DFT results

HSE06 hybrid DFT gives CoNiGe2Si2 (space group R3m) (remark: doubtful: it includes the strain energy of another functional's geometry) a ΔEf of -0.21 eV per atom. r²SCAN+D3(BJ) gives In2AlSe4 (space group I-4, tetragonal) (remark: doubtful: it includes the strain energy of another functional's geometry) a ΔEf of -0.69 eV per atom. BEEF-vdW predicts that YHf3N4 (space group P63/mmc, hexagonal) has a ΔEf of -1.69 eV per atom. TM gives Sn2VSe4Te2 (space group P3m1) (remark: doubtful: it includes the strain energy of another functional's geometry) a ΔEf of -0.23 eV per atom. r2SCAN meta-GGA gives MgPbSnSe3 (space group P3m1) a ΔEf of -0.80 eV per atom. SOGGA predicts that Ti3Pd13 (space group P-6m2, hexagonal) (remark: doubtful: it includes the strain energy of another functional's geometry) has a ΔEf of -0.51 eV per atom. GGA-PBEsol gives YTaN2 (space group P3m1, trigonal) (P3m1 order with 25% unlike pairs) a ΔEf of -1.47 eV per atom. OFR2 gives Cu3AgCd2Si2Se8 (space group C2) (remark: doubtful: it includes the strain energy of another functional's geometry) a ΔEf of -0.39 eV per atom. r2SCAN meta-GGA predicts that Ni2Cu5 (space group R-3m) has a ΔEf of 0.02 eV per atom. r2SCAN meta-GGA gives VFeAu4 (space group Cmmm) (remark: doubtful) a ΔEf of -0.01 eV per atom. GGA-PBEsol predicts that CaRh2O6 (space group P-31m, trigonal) (remark: doubtful) has a ΔEf of -1.24 eV per atom. GGA-PBEsol gives WGa8 (space group I4/mmm, tetragonal) a ΔEf of 0.13 eV per atom.